Computed values

## triclinic RbCdGeAs2 [P-1], (010) face, t_film = 15.6 Å
LDA results
ionization potential (IP): 3.93 eV

## tetragonal Mg2CdN2 [I4/mmm], (110) face, t_film = 4.4 Å
LDA results
ionization potential (IP): 4.31 eV